DFT results

| Compound | Symmetry | System | Functional | Remark | Result |
|---|---|---|---|---|---|
| ScSeS | C2/m | neutral point defect H$_{i}$, 36-atom cell, from the pure elements | r2SCAN+SOC | doubtful: it includes the strain energy of another functional's geometry | defect formation energy 1.13 eV |
| Ag4Hg2Sn2S5ClSe2 | P1 | close pair | DFT-PBEsol | doubtful | E$_{int}$ of the pair (< 0 for attraction) -0.956 eV |
| YCu$_{2}$As$_{2}$ | P-3m1 | neutral point defect V$_{As}$, 30-atom cell, from the pure elements | DFT-PBEsol | - | defect formation energy 2.43 eV |
| Sc$_{2}$ZrO | Cmmm | (100) slab, 7.2 Å film | MVS | - | work function Φ 3.73 eV |
| Ca4IrCu | C2/c | (001) surface, 8.0 Å film | PET-OMAD-S (machine-learned potential) | - | γ$_{surf}$ 0.60 J/m2 |
| MgHfNi$_{2}$Bi$_{2}$ | Fdd2 | neutral point defect Hf$_{i}$, 24-atom cell | TM | - | theoretical E$_{gap}$ (HOMO-LUMO) 0.000 eV |
| Y$_{5}$AgCu$_{2}$ | I4/mcm | neutral point defect Cu$_{i}$, 32-atom cell | DFT (LDA) | - | density of electronic states g(E) within roughly 0.4 eV on either side of the Fermi level 1.169 states/eV per atom |
| Ge$_{2}$SeTe | Pmc2$_{1}$ | - | hybrid DFT (HSE06) | - | theoretical band gap 1.05 eV |
| Ag7Cu2 | P-3m1 | (10-10) surface, 9.8 Å film | DFT-PBEsol | - | γ$_{surf}$ 1.12 J/m2 |
| In$_{7}$Te$_{10}$ | R32 | point defect Al$_{Te}$ (site 3 of 5), 1 in 20 | vdW-DF-cx | - | total magnetization of the cell 1 Bohr magnetons; largest atomic spin magnetic moment 0.530 Bohr magnetons |
| Ca6O5F | C2/m | - | DFT-PBEsol | - | density of electronic states g(E) within roughly 0.4 eV on either side of the Fermi level 0.181 states/eV per atom; VRH shear modulus G 71.77 GPa; Young's modulus (Voigt–Reuss–Hill average) 173.8 GPa; Poisson's ratio (Hill) 0.211; polycrystalline P-wave velocity 7.534 km s⁻¹; transverse wave speed c$_{T}$ in a polycrystalline solid 4.560 km s⁻¹ |
| NbV$_{4}$Pt$_{5}$ | P4/mmm | - | MACE-MPA-0 (machine-learned potential) | - | VRH shear modulus G 122.0 GPa; Young's modulus (Voigt–Reuss–Hill average) 313.9 GPa; C$_{11}$ 457.1 GPa; C$_{12}$ 135.1 GPa; C$_{13}$ 156.5 GPa; C$_{33}$ 393.6 GPa |
| CdZn$_{2}$S$_{3}$ | Cc | - | PET-OMat-S (machine-learned potential) | - | formation enthalpy -0.75 eV per atom |
| Ra2TeF2 | I4/mmm | As substituting for Te, 1 in 5 | DFT-PBEsol | - | total magnetization of the cell 0.996 Bohr magnetons |
| BiIn$_{3}$Te$_{6}$ | P2$_{1}$/m | 2D sheet, 1 layer | DFT (LDA) | - | IP 4.68 eV |
| TaZn2Ga4 | I4/mmm | - | r2SCAN+D3(BJ)-ATM | - | density of electronic states g(E) within roughly 0.4 eV on either side of the Fermi level 0.335 states/eV per atom |